- NbVNi6 in P-6m2: PBEsol density of states within about 0.4 eV of the Fermi level 0.781 states/eV per atom, shear modulus (Hill average) 103.3 GPa, Young's modulus (Hill average) 270.7 GPa, highest zone-centre vibration of the computed cell 289.1 cm⁻¹, energy of mixing from VNi3 and NbNi3 in the P63/mmc structure 14.71 meV/atom, Poisson's ratio (Hill average) 0.309
- KHoS2 (11-20) surface in R-3m, slab thickness = 6.0 Å: PBEsol (remark: not the ground state) ionization energy 4.2 eV